Calculated properties

## ordered Hg0.2Zn0.8Se0.6Te0.4 (R3m)
PBEsol results
lattice constant a: 4.158 Å
lattice parameter c: 51.46 Å
D_calc: 6.171 g cm⁻³
⟨dNN⟩: 2.509 Å
minimum interatomic distance: 2.431 Å

## Al2Ag3Ni3 (Pmm2)
PET-OMat-S (machine-learned potential) results
E_form: -0.1 eV per atom

## rhombohedral Ca3SiO5 (R3m), Na substituting for Ca (site 3 of 3), 1 in 9
PBE results
total magnetization of the cell: 1 Bohr magnetons
largest atomic spin magnetic moment: 0.299 Bohr magnetons

## 3R-MoS2 (R3m), two-dimensional crystal, layer count 1
r2SCAN+rVV10 results
E_vac − E_CBM: 4.2 eV
expt.: MoS2 (P63/mmc): electron affinity = 4 eV